Computed values

DD-r²SCAN + one-dimensional multiphonon theory with HSE06 coupling predicts that Al substituting for Zn complexed with a Ga-site vacancy in IGZO (InGaZnO4) (space group P2/m) (cation-ordered structure, total magnetic moment 1 μB for q = -1 and 0 μB for q = -2) (remark: one charge is never the lowest (negative U); the same atoms are lower as another defect; such values missed their lab check badly, and real capture can be far faster) has a direct multiphonon electron capture cross-section at room temperature, charge state -1 of 5.7e-18 cm².
HSE06 + one-dimensional multiphonon theory predicts that a Hf-site vacancy complexed with H at an interstitial site in baddeleyite-type hafnium oxide (total spin moment of 1 μB in the 0 charge state and 0 μB in the -1 charge state) (remark: the host also self-traps holes; from an extrapolated curve; near or past the s-wave limit, so it only shows fast capture; such values missed their lab check badly, and real capture can be far faster) has a direct nonradiative multiphonon hole capture cross section at room temperature, initial charge state -1 of 3.5e-13 cm², a direct nonradiative multiphonon hole capture cross section at T = 150 K, initial charge state -1 of 5.9e-13 cm², a direct nonradiative multiphonon hole capture cross section at T = 450 K, initial charge state -1 of 2.5e-13 cm², a direct multiphonon rate coefficient for hole capture at room temperature into the defect with initial charge q = -1 of 2.3e-06 cm³/s and a thermal activation energy of σp near 300 K, hole capture by the defect in charge state -1 of -0.02 eV.
DD-r²SCAN + one-dimensional multiphonon theory with HSE06 coupling gives Al substituting for C in 4H-silicon carbide (k configuration on the C sublattice, M(q = +4) = 1 μ_B, M(q = +3) = 2 μ_B) (remark: it has rearranged away from the named sites; the spin is unsure; one vibration describes it poorly; the repulsion is overstated; such values missed their lab check badly, and real capture can be far faster) a direct nonradiative multiphonon hole capture cross section at room temperature, initial charge state +3 of 1.1e-23 cm².
r²SCAN + one-dimensional multiphonon theory with HSE06 coupling predicts that Li substituting for Ga complexed with S substituting for N in α-gallium nitride (total spin moment of 1 μB in the 0 charge state and 0 μB in the -1 charge state) (remark: from an extrapolated curve; near or past the s-wave limit, so it only shows fast capture; such values missed their lab check badly, and real capture can be far faster) has a direct nonradiative multiphonon hole capture cross section at room temperature, initial charge state -1 of 5.5e-13 cm².
r²SCAN + one-dimensional multiphonon theory with HSE06 coupling predicts that Ge substituting for La in hexagonal lanthanum oxide (M_tot = 1 μ_B at q = 0, M_tot = 0 μ_B at q = -1, metastable state at q = 0) (remark: one charge is never the lowest (negative U); depends on where the coupling is taken; such values missed their lab check badly, and real capture can be far faster) has a direct multiphonon electron capture cross-section at room temperature, charge state 0 of 5e-20 cm².
r²SCAN + one-dimensional multiphonon theory with HSE06 coupling predicts that Pb substituting for Zr in monoclinic zirconia (space group P2_1/c) (total spin moment of 0 μB in the 0 charge state and 1 μB in the -1 charge state) (remark: one charge is never the lowest (negative U); such values missed their lab check badly, and real capture can be far faster) has a direct multiphonon electron capture cross-section at room temperature, charge state 0 of 1.8e-15 cm².
HISS + one-dimensional multiphonon theory with HSE06 coupling predicts that Te substituting for O in bixbyite indium oxide (space group Ia-3) (M_tot = 1 μ_B at q = +3, M_tot = 0 μ_B at q = +2, metastable state at q = +3) (remark: it has rearranged away from the named sites; one charge is never the lowest (negative U); one vibration describes it poorly; other routes probably dominate; such values missed their lab check badly, and real capture can be far faster) has a direct multiphonon electron capture cross-section at room temperature, charge state +3 of 5.1e-20 cm².
HSE06 + one-dimensional multiphonon theory predicts that N at an interstitial site in sapphire (alumina) (total spin moment of 1 μB in the +2 charge state and 2 μB in the +1 charge state) (remark: the same atoms are lower as another defect; one vibration describes it poorly; from an extrapolated curve; such values missed their lab check badly, and real capture can be far faster) has a direct multiphonon electron capture cross-section at room temperature, charge state +2 of 1.3e-14 cm², a direct multiphonon electron capture cross-section at 150 K, charge state +2 of 2.8e-14 cm², a direct multiphonon electron capture cross-section at 450 K, charge state +2 of 8.5e-15 cm², an electron trapping coefficient at room temperature via direct multiphonon emission, trap charge state +2 prior to capture of 2.5e-07 cm³/s and a local Arrhenius activation energy of the electron-capture cross-section σn at about 300 K, trap charge +2 before capture of -0.03 eV.
HSE06 + one-dimensional multiphonon theory gives La substituting for Hf in ordered Hf0.5Zr0.5O2 (space group Pc) (total spin moment of 3 μB in the +2 charge state and 2 μB in the +1 charge state) (remark: the same atoms are lower as another defect; the spin is unsure; the host also self-traps holes; such values missed their lab check badly, and real capture can be far faster) a direct nonradiative multiphonon hole capture cross section at room temperature, initial charge state +1 of 9.6e-18 cm², a direct nonradiative multiphonon hole capture cross section at T = 150 K, initial charge state +1 of 7.1e-19 cm², a direct nonradiative multiphonon hole capture cross section at T = 450 K, initial charge state +1 of 3.4e-17 cm², a direct multiphonon rate coefficient for hole capture at room temperature into the defect with initial charge q = +1 of 7.1e-11 cm³/s and a thermal activation energy of σp near 300 K, hole capture by the defect in charge state +1 of 0.09 eV.
r²SCAN + one-dimensional multiphonon theory with HSE06 coupling gives Mg substituting for Al complexed with an Al-site vacancy in wurtzite aluminum nitride (total spin moment of 2 μB in the 0 charge state and 3 μB in the -1 charge state) (remark: the spin is unsure; may be a broken-symmetry spin state; other routes probably dominate; such values missed their lab check badly, and real capture can be far faster) a direct nonradiative multiphonon hole capture cross section at room temperature, initial charge state -1 of 5.2e-15 cm².
r²SCAN + one-dimensional multiphonon theory with HSE06 coupling predicts that Hg on Ti's site in rutile TiO2 (space group P42/mnm) (net spin 0 μB at charge +2 and 1 μB at charge +1) (remark: one charge is never the lowest (negative U); depends on the cell's size; other routes probably dominate; such values missed their lab check badly, and real capture can be far faster) has a direct multiphonon electron capture cross-section at room temperature, charge state +2 of 1.2e-17 cm².
HSE06 + one-dimensional multiphonon theory gives Ga on As's site next to a vacancy of As in zinc-blende GaAs (space group F-43m) (net spin 1 μB at charge -2 and 0 μB at charge -3, in a metastable form at charge -2) (remark: one charge is never the lowest (negative U); the same atoms are lower as another defect; such values missed their lab check badly, and real capture can be far faster) a direct multiphonon electron capture cross-section at room temperature, charge state -2 of 5e-19 cm², a direct multiphonon electron capture cross-section at 150 K, charge state -2 of 1.5e-19 cm², a direct multiphonon electron capture cross-section at 450 K, charge state -2 of 7.4e-19 cm², an electron trapping coefficient at room temperature via direct multiphonon emission, trap charge state -2 prior to capture of 2.4e-11 cm³/s and a local Arrhenius activation energy of the electron-capture cross-section σn at about 300 K, trap charge -2 before capture of 0.03 eV.